Computed values

r2SCAN+rVV10 predicts that AgNb2Te4 [P3m1, trigonal] has a density of states within about 0.2 eV of the Fermi level of 0.603 states/eV per atom. r2SCAN meta-GGA predicts that LaCrO4 [I41/a] (spins ferromagnetic) has a volume of 13 Å³/atom. PET-OMat-S (machine-learned potential) predicts that PdPt [Cmmm, orthorhombic] (remark: doubtful: the cells may differ in a second way, such as a distortion that only some of them made, so their differences needn't come from the stated change) has a formation energy of 0.0 eV/atom. HSE06+D3(BJ) gives As7BiTe12 [Pm, monoclinic] a hole mass (harmonic mean over directions) of 0.234 m_e. GGA-PBEsol gives Eu4In3Mg [R-3m, rhombohedral] a magnetic moment of 3.5 μB/atom. GGA-PBEsol gives Cu2SnTe3 [Imm2, orthorhombic] (at 2 GPa) an elastic Debye temperature of 202.1 K. HSE06 hybrid DFT predicts that Pb2TiO3F2 [P4/nmm] (remark: doubtful: two programs disagree under PBEsol) has a hole mass (harmonic mean over directions) of 1.020 m_e. PET-OMat-S (machine-learned potential) predicts that GaTi2Zn [P4/mmm, tetragonal] has a bulk modulus of 112 GPa. GGA-PBEsol predicts that S4SeSr6Te [C2/m, monoclinic] (at 1.5 GPa) has a volume of 28 Å³/atom. PBEsol+SOC gives CCoIrMgRu [Pmmm, orthorhombic] a density of states within about 0.2 eV of the Fermi level of 0.712 states/eV per atom. GGA-PBEsol gives V5CuCo4 [P4/mmm] a lowest optical phonon at the zone centre (negative if imaginary) of 70.67 cm⁻¹. r2SCAN meta-GGA gives Ge3Se2Sn2Te3 [C2/m, monoclinic] a lowest optical phonon at the zone centre (negative if imaginary) of -96.69 cm⁻¹. EV93 predicts that FeCoSi [P63/mmc] has a density of states within about 0.2 eV of the Fermi level of 0.928 states/eV per atom, a spin polarisation near the Fermi level of -46.69 % and a largest spin moment on one atom of 2.112 μB. r2SCAN meta-GGA gives inverse perovskite GeOSr3 [Pnma, orthorhombic] (at 4 GPa) a refractive index at 193 nm of 1.212 and an extinction coefficient at 193 nm of 1.350. r2SCAN meta-GGA gives GaIn4P5 [I-4, tetragonal] an elastic constant C13 of 54.92 GPa, an elastic constant C33 of 105.5 GPa, an elastic constant C44 of 50.08 GPa, a Poisson's ratio (Hill average) of 0.275, a Vickers hardness (empirical estimate) of 5.731 GPa and a longitudinal speed of sound in a polycrystal of 5.141 km/s. r2SCAN meta-GGA gives O3PbRu [Pnma, orthorhombic] (at 8 GPa) a density of states within about 0.4 eV of the Fermi level of 0.346 states/eV per atom, a spin polarisation near the Fermi level of -58.77 % and a largest spin moment on one atom of 1.194 μB. SevenNet-l3i5 (machine-learned potential) gives As3Hg2Sr2 [C2/m, monoclinic] (remark: without LO-TO splitting) a highest zone-center phonon of 215 cm-1. r2SCAN meta-GGA gives IrPt4Ni3 [I4/mmm] a transverse speed of sound in a polycrystal of 2.488 km/s and an elastic Debye temperature of 347.7 K. r2SCAN meta-GGA gives InTe2 [P-3m1, trigonal] a density of states within about 0.2 eV of the Fermi level of 0.568 states/eV per atom and a mean Fermi velocity of 7.303 10⁵ m/s. r2SCAN meta-GGA predicts that MgS3Te3Zn5 [P3m1, trigonal] has a hole mass (harmonic mean over directions) of 0.378 m_e. PET-OMat-S (machine-learned potential) gives ClHMg [P63/mmc, hexagonal] (+1.5% biaxial strain in the (11-20) plane) an energy relative to the unstrained cell of 1.339 meV/atom and a mean in-plane stress, positive in tension of 0.732 GPa. HISS gives C7H5NS5 [P-1, triclinic] (-0.5% uniaxial strain along [100]) a calculated smallest direct gap of 2.146 eV. HSE06 hybrid DFT gives BaCaPBr [R-3m] an electron effective mass of 0.66 m_e. AM05 predicts that MnCoAl [I4mm] (remark: doubtful: it includes the strain energy of another functional's geometry) has a formation energy of -0.2 eV/atom.